Simulation summary

1. amorphous SiO$_{2}$ surface with an OH density of 4.1 nm⁻², reaction OH* + PhPO3H2 → C6H6O3P* + H2O (PhPO3H2 = phenylphosphonic acid), supercell area 1.45 nm², p$_{gas}$ = 10 Pa: transition-state theory on optB88-vdW//r2SCAN+rVV10 (remark: r2SCAN+rVV10 missed its lab check on sticking probabilities; one patch of a glass that a learned potential made; the slab has a lower form) Arrhenius activation energy E$_{a}$ with the adsorbed state as initial state, T = 250 °C 0.84 eV, log10 of the rate constant from the adsorbed state in s⁻¹ at 250 °C 4.3, log10 of the reverse rate constant in s⁻¹ at 250 °C 7.2, log10 of the fraction of impinging molecules that react at 250 °C 0.0
2. the gas-phase reaction BH2(nPr) → BH + C3H8: transition-state theory on r2SCAN-D4//PBE0-D3(BJ) (remark: not checked against measurements; the saddle lies below the separated products; the program warned about an electronic state) base-10 logarithm of the high-pressure limiting rate constant (in s⁻¹) at 200 °C -28.0, base-10 logarithm of the high-pressure limiting rate constant (in s⁻¹) at 300 °C -20.8, base-10 logarithm of the high-pressure limiting rate constant (in s⁻¹) at 400 °C -15.7
3. amorphous Ga$_{2}$O$_{3}$, O atom (bonded to 3 Ga; 3.67 Å from the defect) at an O vacancy holding one H (charge -1; as H on metal; the missing O was bonded to 3 Ga; nearest metals Ga at 1.6 Å, Ga at 1.6 Å, Ga at 2.1 Å, Ga at 3.3 Å and Ga at 3.4 Å): LAK on r2SCAN geometries (remark: such values missed their lab check; a learned potential made the glass; metals trap two of the electrons, and in HSE06 such forms are almost never as stable as charge +1) ¹⁷O C_Q 5.69 MHz
4. O-deficient monoclinic ZrO$_{2}$ (P21/c) with 4.69% of O sites vacant and uncompensated, variable-cell relaxation to zero stress, Zr$_{32}$O$_{61}$ supercell: PBEsol (remark: not checked against measurements) smallest of the three pseudocubic lattice parameters 5.118 angstrom, median of the three pseudocubic lattice parameters 5.215 angstrom, longest pseudocubic lattice constant 5.270 angstrom